Computed values

rev-vdW-DF2 run on substitutional Cu atom in the top layer of Ti(0001) (remark: magnetic, but relaxed without spin) finished: height of Cu above the clean surface's top atoms = -0.04 Å, displacement of Cu from the lattice site = 0.04 Å, distance from Cu to the nearest Ti = 2.69 Å, Bader charge of Cu = -1.10 e, largest displacement of a host atom = 0.11 Å